First-principles data

According to DFT-r2SCAN, Pr$_{2}$NCl$_{3}$ in Ibam, No. 72 (remark: 4f levels left out) has a calculated VBM–CBM gap of 3.73 eV.

According to DFT-HSE06, Ca$_{4}$O$_{3}$(OH)$_{2}$ in P$\bar{3}$m1, No. 164 has a calculated VBM–CBM gap of 5.79 eV.

At the DFT-HSE06 level, Sr$_{3}$ZnRu$_{2}$O$_{9}$ in P2$_{1}$/c, No. 14 shows a calculated VBM–CBM gap of 2.60 eV.

At the DFT-HSE06 level, LiTlAg$_{2}$Br$_{6}$ in R3, No. 146 shows a calculated VBM–CBM gap of 1.39 eV.

At the DFT-HSE06 level, Zn$_{3}$TeO$_{6}$ in C2/c, No. 15 shows a calculated VBM–CBM gap of 3.24 eV.

According to DFT-HSE06, BaYPdSe$_{3}$ in Pnma, No. 62 has a calculated VBM–CBM gap of 0.00 eV.

At the DFT-HSE06 level, Li3Ce3USe8 in R-3m shows a calculated VBM–CBM gap of 2.24 eV.

According to DFT-HSE06, K2LiEuCl6 in Fm-3m has a calculated VBM–CBM gap of 2.41 eV.

According to DFT-HSE06, Ca2SeBr2 in P-3m1 has a calculated VBM–CBM gap of 4.24 eV.

According to DFT-HSE06, CaV$_{2}$O(PO$_{4}$)$_{2}$ in Pnma, No. 62 has a calculated VBM–CBM gap of 2.43 eV.

According to DFT-HSE06, Sr$_{3}$(BO$_{3}$)$_{2}$ in R$\bar{3}$c, No. 167 has a calculated VBM–CBM gap of 6.29 eV.

According to DFT-r2SCAN, LaPdIn2 in Cmcm has a calculated VBM–CBM gap of 0.00 eV.

At the r2SCAN+U level, Cs$_{4}$MnF$_{6}$ in R$\bar{3}$c, No. 167 shows a calculated VBM–CBM gap of 3.62 eV.

At the DFT-HSE06 level, PaTe2Cl2 in C2/m shows a calculated VBM–CBM gap of 0.00 eV.

According to DFT-HSE06, K$_{3}$Ir$_{2}$H$_{9}$ in P6$_{3}$/mmc, No. 194 has a calculated VBM–CBM gap of 3.51 eV.

According to DFT-HSE06, K$_{3}$Er$_{2}$SbTe$_{6}$ in C2/m, No. 12 (remark: 4f levels left out) has a calculated VBM–CBM gap of 2.50 eV.

At the DFT-r2SCAN level, Sr$_{2}$ZnMnO$_{2}$S$_{2}$ in P3m1, No. 156 shows a calculated VBM–CBM gap of 2.19 eV.

According to DFT-HSE06, Tl$_{2}$HgF$_{4}$ in Cmmm, No. 65 has a calculated VBM–CBM gap of 2.90 eV.

According to DFT-HSE06, Cs$_{2}$NiCo$_{3}$F$_{12}$ in C2/m, No. 12 has a calculated VBM–CBM gap of 1.47 eV.

According to DFT-HSE06, MgGaAlTe$_{4}$ in I$\bar{4}$, No. 82 has a calculated VBM–CBM gap of 2.25 eV.

At the DFT-HSE06 level, Sr$_{2}$MnGaSe$_{5}$ in Cmc2$_{1}$, No. 36 shows a calculated VBM–CBM gap of 0.00 eV.

At the DFT-HSE06 level, Mg$_{2}$In$_{3}$TiS$_{8}$ in R$\bar{3}$m, No. 166 shows a calculated VBM–CBM gap of 1.88 eV.

According to DFT-HSE06, Sr3OS2 in C2/c has a calculated VBM–CBM gap of 3.62 eV.

At the DFT-r2SCAN level, La3NbO4S3 in Pna21 shows a calculated VBM–CBM gap of 2.82 eV.